DFT results

compound & space group & case & method & remark & result \\
\hline
Cd₂HgZn₂Te₅ & I4̄m2 & lattice fixed to that of Mg₂HgZn₂Te₅ & PBEsol & - & C33 62.02 GPa; C44 22.85 GPa; Poisson's ratio (Hill) 0.339; v_L (polycrystal) 3.317 km/s; polycrystalline transverse sound velocity 1.637 km/s; Θ_D (elastic) 173.5 K \\
SrRuFeO₆ & P3̄1m & - & revTPSS & not the ground state & average DOS within approximately ±0.4 eV of the Fermi level 0.415 states/eV per atom; spin polarization ratio near the Fermi energy -23.32 %; largest local spin magnetic moment μ_spin 2.224 μ_B \\
BaSrAgP & F4̄3m & - & HSE06 & - & E_onset (α = 10 μm⁻¹) 0.920 eV; 589 nm reflectivity 36.91 %; real part of the complex refractive index at 589 nm 2.018; k at 589 nm 1.920; real part of the complex refractive index at 193 nm 1.644; k at 193 nm 1.613 \\
Ru2Co5 & R-3m & - & SevenNet-0 (machine-learned potential) & without LO-TO splitting & highest phonon wavenumber at q = 0 (without LO–TO splitting) 284 cm-1 \\
CsHg2TlTe4 & I222 & - & r2SCAN+D3(BJ) & doubtful: it includes the strain energy of another functional's geometry & ΔH_f -0.42 eV/atom \\
BaSrIn4O8 & P1 & - & LDA & - & electron effective mass 0.25 m_e \\
Ta₆W₅Co & Immm & - & MACE-MPA-0 (machine-learned potential) & - & Voigt–Reuss–Hill shear modulus 104.9 GPa; Hill Young's modulus E_H 280.6 GPa; Poisson's ratio (Hill) 0.337; v_L (polycrystal) 4.990 km/s; polycrystalline transverse sound velocity 2.474 km/s; Θ_D (elastic) 323.7 K \\
AuAg₃ & Pmm2 & - & HSEsol & doubtful & average DOS within approximately ±0.2 eV of the Fermi level 0.249 states/eV per atom; avg. Fermi velocity v_F 13.60 10⁵ m/s \\